crystal & space group & case & method & ionisation energy [eV] \\
\hline
Ba2GaSnAs & P21/m & (010) surface, 4.6 Å film & HSE12 & 3.75 \\
tetragonal LiBaBi(1 0 0) surface & No. 129 & 7.5 Å film & HSE & 3.29 \\
AgCuIn2S4 & I-42m & (100) surface, 8.5 Å film & vdW-DF3-opt2 & 5.99 \\
orthorhombic potassium aurate(1 0 0) surface & No. 63 & 8.7 Å film & WC & 3.58 \\